| Compound | Symmetry | Method | Bulk modulus B0 [GPa] |
|---|---|---|---|
| MoIrGe | F4̄3m | HSE06 | 231 |
| SrCd | Pm3̄m | PET-OMAD-S (machine-learned potential) | 28 |
| MgPb₄Te₂S₂Se | C2/m | PBEsol | 50 |
| BaIrGe | P4/nmm | r2SCAN | 31 |
| Ag₂CuIn | P4/mmm | PET-OMAD-S (machine-learned potential) | 103 |
| SrIn₅Pd₂ | Immm | SevenNet-0 (machine-learned potential) | 50 |
| BeZn3TeS3 | R3m | GAM | 58 |
| GaSiO₃ | P3̄1m | SevenNet-0 (machine-learned potential) | 116 |
| Li₂BaSnO₄ | I4̄2m | rigid-ion Morse (force field) | 69 |
| Ti₂VNi | P4/mmm | PET-OMat-S (machine-learned potential) | 140 |
| RbNaZn₂P₂ | P3̄m1 | SevenNet-0 (machine-learned potential) | 37 |
| Pb₂AuI₇ | P1̄ | PBEsol | 14 |
| Pt2Si | Fm-3m | PBEsol | 235 |
| SnCd4Se2Te3 | R3m | PBEsol | 60 |
| Ti₃Ru₃GeSi₂ | P6̄2m | PET-OMat-S (machine-learned potential) | 188 |
| Ag₂CdSiSe₂S₂ | Pc | PET-OMat-S (machine-learned potential) | 51 |